{"compound": "Ba2PI", "space_group": "R-3m", "system": "(11-20) surface, 7.0 Å film", "method": "DFT (PBEsol)", "conduction band minimum below the vacuum level [eV]": 2.23}